Calculated properties

DFT-PBEsol gives a single Cu adatom at an A-type step on Cu(111) with 50% W in the edge row, at every other site (remark: the added element's arrangement is assumed) a step-foot site energy referenced to the terrace of -1.065 eV. DFT-PBEsol predicts that a single Rh adatom at a B-type step on Rh(111) with 50% Co in the edge row, at every other site (remark: the added element's arrangement is assumed) has a step-foot site energy referenced to the terrace of -0.998 eV. DFT-PBEsol predicts that a single Rh adatom at an A step (with a square microfacet) of Ru(0001) has a step-foot site energy referenced to the terrace of -1.170 eV. r²SCAN+rVV10 gives a single Ta adatom at an A step (with a square microfacet) of Co(0001) a step-foot site energy referenced to the terrace of -0.771 eV. RPBE gives a single Ir adatom at a B-type step on Ir(111) with 50% Mg in the edge row, at every other site (remark: the adatom is metastable, as it's lower once it enters or rearranges the surface; the added element's arrangement is assumed) a step-foot site energy referenced to the terrace of -0.830 eV.